Calculated properties

| Compound | Symmetry | System | Method | Result |
|---|---|---|---|---|
| LiTi2S3Cl3 | P-31m | - | TASK | computed band gap 0.6 eV |
| Ba2Sr2Mn2TaSbO11F | No. 80 | - | HSE06 | computed least direct gap 1.60 eV |
| Ba3Zr2S7 | No. 136 | - | r²SCAN+rVV10 | magnetic moment 0.0 μB/atom |
| MgGa6GeAs8 | No. 216 | (110)-oriented surface | r2SCAN | surface energy 0.7 J/m2 |
| Mg4In2O6(O2) | P1 | - | r2SCAN | formation energy -2.2 eV/atom |
| NbFe4Al8 | No. 139 | - | r2SCAN | magnetic moment 0.5 μB/atom |
| ZnB4Sb3 | No. 1 | - | r²SCAN+rVV10 | formation energy 0.1 eV/atom |
| Sc2Ag3Ge3 | No. 59 | - | r2SCAN | formation energy -0.3 eV/atom |